{"compound": "rubidium manganese neptunium telluride Rb₂MnNp₂Te₆", "space_group": "C2/m", "method": "r2SCAN+rVV10", "V/N [Å³ per atom]": 38.4}